UCs2Br6 [Fm-3m] by rMS-RPBEl -> maximum local spin moment 2.125 μB